Simulation summary

We ran DFT (r2SCAN) on a (101)-oriented surface of vysotskite (palladium sulfide) and found that its surface formation energy is 0.94 J/m².

When V₂NbO₇ [Pa3̄] is calculated with DFT (r2SCAN) (remark: the magnetic order is undecided), the magnetic moment per atom is 0.08 Bohr magnetons per atom.